First-principles data

## wurtzite gallium mononitride, Zn incorporated on the Ga sublattice adjacent to S incorporated on the N sublattice (ZnGa–SN), charge state 0, Cs symmetry
PBEsol at r²SCAN's lattice results
mean distance from S to 3 Ga neighbours (for the defect's S): 2.234 Å